DFT results

Within DFT-r2SCAN, KBaNb2O6 (Fm-3m) is found to have a magnetization M of 0.00 μB/atom. Within DFT-PBEsol, Mg<sub>2</sub>PdGa (Fm-3m, no. 225) is found to have a magnetization M of 0.00 μB/atom. Within r2SCAN+rVV10, Pb<sub>2</sub>HgO<sub>2</sub>Cl<sub>2</sub> (C2/m, no. 12) is found to have a magnetization M of 0.00 μB/atom. Li2Tl2SiO4 (I-42m) was studied in DFT-r2SCAN, where its magnetization M equals 0.00 μB/atom. Lu<sub>8</sub>Te (P-62m, no. 189) was studied in r2SCAN+rVV10, where its magnetization M equals 0.00 μB/atom. Within DFT-r2SCAN, CsVWO<sub>6</sub> (Fddd, no. 70) is found to have a magnetization M of 0.00 μB/atom. Ruddlesden–Popper NaNdTiO<sub>4</sub> (P4/nmm, no. 129) was studied in DFT-r2SCAN (remark: 4f moments left out), where its magnetization M equals 0.00 μB/atom. Within r2SCAN+rVV10, BaZnB2O5 (C2) is found to have a magnetization M of 0.00 μB/atom. Cs<sub>3</sub>LiAg<sub>2</sub>Te<sub>3</sub> (P3m1, no. 156) was studied in DFT-r2SCAN, where its magnetization M equals 0.00 μB/atom. Within DFT-r2SCAN, K<sub>4</sub>Sn<sub>5</sub> (I4mm, no. 107) is found to have a magnetization M of 0.00 μB/atom. Within DFT-r2SCAN, LiScS2 (P-3m1) is found to have a magnetization M of 0.00 μB/atom. Within DFT-r2SCAN, NaCa<sub>4</sub>Al<sub>3</sub>O<sub>9</sub> (R-3, no. 148) is found to have a magnetization M of 0.00 μB/atom. Within r2SCAN+rVV10, YOS (I4/mmm, no. 139) is found to have a magnetization M of 0.00 μB/atom. alpha-CuAlCl<sub>4</sub> was studied in r2SCAN+rVV10, where its magnetization M equals 0.00 μB/atom. NaClO<sub>3</sub> (R3m, no. 160) was studied in DFT-r2SCAN, where its magnetization M equals 0.00 μB/atom. Cs2SnVBr6 (Fm-3m) was studied in r2SCAN+U+rVV10, where its magnetization M equals 0.00 μB/atom. Within r2SCAN+rVV10, Cu<sub>2</sub>Au<sub>2</sub>Sn<sub>5</sub> (R3m, no. 160) is found to have a magnetization M of 0.00 μB/atom. Within DFT-r2SCAN, NaCuF4 (P4/mbm) is found to have a magnetization M of 0.00 μB/atom. β-Si3N4 (P63/m) was studied in DFT-HSE06, where its magnetization M equals 0.00 μB/atom. Within DFT-r2SCAN, Lu3ScPb2Te2 (R-3m) is found to have a magnetization M of 0.00 μB/atom. RbNaSO3 (P-3m1) was studied in r2SCAN+rVV10, where its magnetization M equals 0.00 μB/atom. Within DFT-r2SCAN, La<sub>2</sub>HgH<sub>2</sub> (I4/mmm, no. 139) is found to have a magnetization M of 0.00 μB/atom. Within DFT-r2SCAN, Ni<sub>12</sub>P<sub>5</sub> (I4/m, no. 87) is found to have a magnetization M of 0.00 μB/atom. CaYPd<sub>4</sub>Au<sub>2</sub> (I4/mmm, no. 139) was studied in DFT-r2SCAN, where its magnetization M equals 0.00 μB/atom. Within HSE06+D3, SrCaSeS3 (C2) is found to have a magnetization M of 0.00 μB/atom. Within r2SCAN+rVV10, NaCuZnTe<sub>2</sub> (I-4m2, no. 119) is found to have a magnetization M of 0.00 μB/atom. Within r2SCAN+rVV10, KAgTe<sub>2</sub> (P4/mbm, no. 127) is found to have a magnetization M of 0.00 μB/atom. CaIn<sub>7</sub>Sn (Fmm2, no. 42) was studied in DFT-PBEsol, where its magnetization M equals 0.00 μB/atom. Within r2SCAN+rVV10, BiSbO<sub>3</sub> (Cc, no. 9) is found to have a magnetization M of 0.00 μB/atom. Within r2SCAN+rVV10, Cs<sub>2</sub>GeTeSe<sub>2</sub> (C2/m, no. 12) is found to have a magnetization M of 0.00 μB/atom. Within DFT-r2SCAN, Rb2SbCl2F3 (Cmc21) is found to have a magnetization M of 0.00 μB/atom. Within DFT-r2SCAN, olivine-type Mg<sub>2</sub>SnSe<sub>4</sub> is found to have a magnetization M of 0.00 μB/atom.